DFT results

monoclinic ordered Sb2S1.5Se1.5 [#6], 2D sheet, 2 monolayers; LDA; ionization potential (IP): 5.16 eV
rhombohedral intermetallic LuScPt2Bi2 [#160], (11-20) face, film thickness 4.7 Å; PBE; ionization potential (IP): 3.68 eV
CdZnSeTe [P3m1], (11-20) surface, 8.7 Å film; PBE; ionization potential (IP): 5.48 eV
AlAs, (10-10) film, about 14 Å thick, with N for the outermost As; HSE06; ionization potential (IP): 5.14 eV